Simulation summary

Sr2Pd2Al in Fdd2, DFT-r2SCAN optimised structure, c_0 < a_0 < b_0 by r²SCAN => a-axis ρ₀λ figure of merit in the constant-mean-free-path approximation 34.6 ×10⁻¹⁶ Ω m², ρ₀λ product along b (constant mean free path approximation) 21.8 ×10⁻¹⁶ Ω m², resistivity–mean free path product for transport along c, constant-λ approximation 41.1 ×10⁻¹⁶ Ω m², resistivity scaling figure of merit ρλ (constant-λ approximation, from orientation-averaged σ) 30.3 ×10⁻¹⁶ Ω m²
Ir_6/WC(0001)-W (clean surface, W-terminated), most stable 3D or vertical isomer by r2SCAN+rVV10 => shortest Ir-Ir bond length in the cluster 2.47 angstrom, shortest distance to a surface W atom 2.51 angstrom, cluster net charge from Bader analysis -3.28 e, total Hirshfeld spin moment of the cluster 0.0 μ_B, adhesion energy relative to the free cluster frozen in its supported geometry (positive = bound) 24.18 eV
wurtzite ZnO with Be on 33.3% of the cation sites, stress-free, one quasi-random Zn32Be16O48 cell, uniform polarization reversal through the layered hexagonal structure by r²SCAN (remark: the same calculation in r2SCAN+rVV10 missed its lab check; real films switch at far lower fields) => intrinsic coercive field for forward switching, from the steepest slope of the energy path 27.2 MV/cm, intrinsic coercive field from max. dE/dP along the path, backward switching 28.1 MV/cm
rutile tin dioxide, pair made of a zinc substitutional on tin and a niobium substitutional on tin (ZnSn–NbSn), charge -1, atom: Zn with 6 O at 2.04 to 2.32 Å, part of the defect by r²SCAN => net Bader charge on Zn in the ground state 1.42 e
free-standing (100) slab of tetragonal (P42/nmc) Hf0.5Zr0.5O2 with 8 cation layers, alternating Hf/Zr planes, NH replacing O at a coverage of 3 per 37 Å² per side, indexed to a 3.6 × 3.6 × 5.2 Å cell by r2SCAN+rVV10 (remark: not checked against measurements; it may have no barrier to the lower form; sensitive to the arrangement of H; only metastable) => absolute electrostatic potential energy difference between the vacuum regions on either side of the slab 0.00 eV
C (carbon) in Fd-3m, pair made of a carbon self-interstitial and a substitutional arsenic dopant (C_i–As_C), Cs-symmetric defect, net charge 0 by RPBE at r2SCAN's lattice (remark: the defect's name may not fit its relaxed structure; the defect has a further local mode, which wasn't calculated) => smallest bond length r(C–C) in the defect center 1.332 angstrom
K adatom on free-standing monovacancy graphene (one C atom missing) by HSE06+rVV10 on r2SCAN+rVV10 geometries (remark: the same calculation in r2SCAN+rVV10 missed its lab check) => binding strength at the deepest site, measured from the isolated atom (positive if bound) 2.54 eV, penetration transition-state energy vs. free atom 6.49 eV, energy of the lowest-energy site referenced to the adatom on the pristine sheet -1.20 eV, energy at the through-sheet saddle point with respect to an adatom on the defect-free sheet 7.83 eV
Ge (germanium), substitutional yttrium dopant (YGe), net spin moment: 0 μB for charge +1, 1 μB for charge 0 by HISS (remark: it has rearranged away from the named sites; one charge is never the lowest (negative U); such barriers missed their lab check, and real ones can be far lower) => classical hole capture barrier at charge 0 from the configuration coordinate diagram 0.03 eV, activation barrier for capture of a hole at charge 0, Marcus model 0.02 eV
gas-phase electron-impact dissociative ionization In(SiH3)2 + e⁻ → SiH3⁺ + In(SiH3) + 2e⁻ by CCSD(T)//ωB97X-D3(BJ) (remark: not checked against measurements) => thermochemical onset at 0 K 9.27 eV
monoclinic hafnium oxide, pair made of an oxygen self-interstitial and a silicon substitutional on hafnium (O_i–Si_Hf), charge -2, on the O site with 3 Hf at 2.04 to 2.14 Å, atom: Si with 4 O at 1.63 to 1.69 Å, part of the defect by PBEsol ΔSCF on r2SCAN geometries (remark: such values missed their lab check; the frozen core may make Si's shifts 10 to 20% too large) => Si 2p core-level shift with respect to Si_Hf in the 0 charge state -0.47 eV
reaction SiH2N(C(CH3)(NCH3))(CH3)* → SiHN(C(CH3)(NCH3))(CH3)* + H* on Sc/Si-terminated ScSi(010) (axes c < a < b) by harmonic transition-state theory on RPBE//rev-vdW-DF2 (remark: the program warned about an electronic state; no saddle, as the path falls straight to the products) => decadic logarithm of the forward rate coefficient in s⁻¹ at 200 °C 6.8, decadic logarithm of the forward rate coefficient in s⁻¹ at 300 °C 7.8, decadic logarithm of the forward rate coefficient in s⁻¹ at 400 °C 8.5, log10 of the reverse rate constant in s⁻¹ at 300 °C, per site at unit coverages 5.8
Si(nPr)Cl3 adsorbed on bare θ-TaN(0001), ending in Ta, adsorbed without dissociation, 1.12/nm² by r2SCAN+rVV10 (remark: this method missed its lab check; the surface is metastable, as it has a lower form; at best metastable, as a reacted form is lower in r2SCAN+rVV10) => adsorption energy (negative if bound) -0.99 eV
alpha-quartz silica in P3_221, pair made of a sulfur substitutional on oxygen and a magnesium substitutional on silicon (SO–MgSi), charge state +2 by r²SCAN (remark: such values missed their lab check) => initial-state Si 2p core-level binding energy shift relative to the pristine crystal for an atom 4.6 Å from the defect center 2.15 eV
aqueous [Ru(CH3S)(H2O)5]²⁺, octahedral, doublet, ligand bound by 1 thiol S; ligand, in any protonation state: methanethiolate by B3LYP-D4/C-PCM with no outer waters => bond length from Ru to the ligand's thiol S 2.225 Å, shortest Ru–OH2 bond length 2.096 angstrom, longest Ru–OH2 bond length 2.197 angstrom
NH3 adlayer on the Pt(111) surface, 1.29 nm² of surface per periodic cell by harmonic free energies on rev-vdW-DF2 (remark: rough, and ignores reactions) => equilibrium coverage at 200 °C and 10 Pa NH3 0.8 per nm², equilibrium coverage at 300 °C and 10 Pa NH3 0.0 per nm², equilibrium coverage at 400 °C and 10 Pa NH3 0.0 per nm²
single Ag dopant replacing a host atom 5.2 Å under the Rh(110) surface by rev-vdW-DF2 => Ag height above the topmost atoms of the clean surface -5.23 angstrom, Ag displacement from the ideal lattice site 0.00 angstrom, Ag–Rh NN distance 2.69 angstrom, Ag Bader charge 0.03 e, maximum host-atom displacement Δr_max 0.08 angstrom
zinc-blende SiGe in F-43m, Cu on Si's site, an ordered alloy, charge -2, spin 1/2, about Cs symmetry, nucleus: Si with 4 Ge at 2.39 to 2.41 Å, 5.96 Å from the atom with the most spin by HSE => Voronoi spin population of the atom 0.012 electrons, l = 0 projected spin population in the atom's PAW sphere 0.001 electrons, local p-channel spin population (PAW-sphere projection) 0.006 electrons
bare Ta(110), ordered monolayer of the thiol C4H10S (R-SH → RS* + ½ H2, R = butyl), 5.21 molecules per nm², 2 per cell by optB88-vdW on rev-vdW-DF2 geometries (remark: this kind of calculation missed its lab check; such changes were mostly too negative; noisy by about 0.05 eV) => work function change upon coating -2.55 eV
reaction MoCp(CO)2(NO)* → MoCp(CO)(NO)* + CO* on Mo(111) by RPBE//rev-vdW-DF2 (remark: it probably has a faster way to split) => transition-state energy relative to the adsorbed reactant 0.08 eV, transition-state energy relative to the gas-phase reactant -2.57 eV
bare Si(100), with buckled dimers (p(2×2)), surface Si atom (bonded to 3 Si, and to Se of the adsorbate; 0.3 Å below the adsorbate-free surface's top heavy atom) beside reacted H2Se (split into HSe (on Si) and H (on Si)), coverage 0.85 per nm² by PBEsol ΔSCF on r2SCAN+rVV10 geometries (remark: its lab check passed, but had no case like this; other products may be lower) => Si 2p3/2 binding energy (referenced to the vacuum level of the adsorbate-free surface, calibrated to one measured line) 104.60 eV, binding energy offset of the silicon 2p3/2 photoemission peak from the substrate's own peak 0.26 eV
neutral Y atom interacting with a neutral Hg atom in vacuum, lowest-energy state found, with respect to the isolated atoms by scalar-relativistic PBE0 (remark: not checked against measurements) => pair potential V(r) at r = 0.35 Å 10533.5 eV, pair potential V(r) at r = 0.4 Å 7259.4 eV, pair potential V(r) at r = 0.45 Å 5089.8 eV, pair potential V(r) at r = 0.5 Å 3620.1 eV, pair potential V(r) at r = 0.6 Å 1971.3 eV, pair potential V(r) at r = 0.7 Å 1154.6 eV
bare Si(100), with buckled dimers (p(2×2)) versus methylated amorphous SiO2 (a model of SiOCH), with 2.8 Si-CH3 and 1.4 OH per nm², initial uptake of (tert-butyl)phosphine with no inhibitor, precursor at 10 Pa by transition-state theory on r2SCAN+rVV10 (no better than guessing on published processes) (remark: this method missed its lab check on sticking probabilities; first steps on ideal surfaces, not a film's selectivity; one patch of a glass that a learned potential made; the slab may have a lower form; this approach missed its lab check on selectivity; uptake on SiOCH may be too low; uptake on bare Si may be too low) => log10 uptake rate ratio (bare Si to SiOCH) at 400 °C 21.9
Pt_Si in TiSi2(111) (C54 phase, Si termination, depth 4.4 Å), cell edges a₀ < b₀ < c₀ by rev-vdW-DF2 (remark: the clean surface is partly reconstructed) => Pt height above the topmost atoms of the clean surface -4.09 angstrom, Pt displacement from the ideal lattice site 0.35 angstrom, Pt–Si NN distance 2.42 angstrom, Pt–Ti NN distance 2.61 angstrom, Pt Bader charge -1.47 e, maximum host-atom displacement Δr_max 0.26 angstrom
CCHCCHCHO adsorbed on Ru(0001) by rev-vdW-DF2 => q_Bader(ads) -1.23 e, ΔΦ_ads at an area of 1.02 nm² per adsorbate -0.41 eV, highest harmonic vibrational frequency of the adsorbate 3001 cm-1
amorphous In-Ga-Zn oxide (In:Ga:Zn = 2:2:1), O atom (bonded to 1 In, 1 Ga and 1 Zn at 1.85 to 2.05 Å), defect-free, quenched sample 6 by LAK on r2SCAN geometries (remark: such values missed their lab check; a learned potential made the glass) => oxygen-17 quadrupolar coupling C_Q 4.90 MHz
YSi (yttrium monosilicide) in Cmcm, randomly distributed Si vacancies, concentration 12% on the silicon sublattice, 6.2 per 100 sites overall by GGA-PBEsol => density ρ 4.49 g cm⁻³, ΔV/V_0 vs. the defect-free crystal with equal site count (uncertainty ≥ 0.5 percentage points) -0.3 %
surface reaction O2* → 2 O* over the Si-terminated (111) plane of CoSi2 by harmonic transition-state theory on optB88-vdW//rev-vdW-DF2 (remark: the same calculation in rev-vdW-DF2 missed its lab check on barriers; it probably has a faster way to split; no saddle, as the path falls straight to the products; a reactant or product has no intact minimum) => log10 of the reverse rate constant in s⁻¹ at 300 °C, per site at unit coverages -13.9
bare Cu(111), dicarbonyl(cyclopentadienyl)(ethyl)ruthenium adsorbed, 0.88 nm² cell, gas at 10 Pa by transition-state theory on rev-vdW-DF2//r2SCAN+rVV10 (remark: this method missed its lab check on desorption) => log10 θ_eq of the intact molecule at 250 °C, neglecting reactions -7.7
gaseous B(allyl)Me, name: (allyl)(methyl)boron by ωB97M-V//ωB97X-D3(BJ) (remark: not checked against measurements) => IP_ad 6.63 eV
amorphous In-Ga-Zn oxide (In:Ga:Zn = 4:1:1), Zn atom (bonded to 4 O at 1.93 to 2.11 Å), defect-free, quenched sample 4 by LAK on r2SCAN geometries (remark: such values missed their lab check; a learned potential made the glass) => C_Q(⁶⁷Zn) -20.6 MHz
CoAl (cobalt aluminide) in Pm-3m by RPBE on rescaled PBEsol geometries => bulk N(E_F) 0.374 states/(eV atom)
gas-phase dissociative electron attachment e⁻ + SnMe(OH) → SnMe + OH⁻ by r2SCAN-D4//ωB97X-D3(BJ) (remark: not checked against measurements) => thermochemical onset at 0 K 2.27 eV